## HCHO(ads) → HCO(ads) + H(ads) on Ru(0001) at a PF3 precoverage of 2.9 nm⁻², surface cell area 1.02 nm²
harmonic transition-state theory on rev-vdW-DF2 results
remark: this method missed its lab check on clean surfaces' barriers
base-10 logarithm of the forward reaction rate constant in s⁻¹ at 200 °C: 12.7
base-10 logarithm of the forward reaction rate constant in s⁻¹ at 300 °C: 12.9
base-10 logarithm of the forward reaction rate constant in s⁻¹ at 400 °C: 13.0
log10 of the reverse rate constant in s⁻¹ at 300 °C, per site at unit coverages: 8.4

## the reaction CH3CH2I* → C2H5* + I* on Rh(111) precovered with 9.9 CO per nm², 1.01 nm² cell
harmonic transition-state theory on RPBE//rev-vdW-DF2 results
remark: the reactant is unbound in this method, so this means little
base-10 logarithm of the forward reaction rate constant in s⁻¹ at 200 °C: -1.1
base-10 logarithm of the forward reaction rate constant in s⁻¹ at 300 °C: 1.3
base-10 logarithm of the forward reaction rate constant in s⁻¹ at 400 °C: 3.0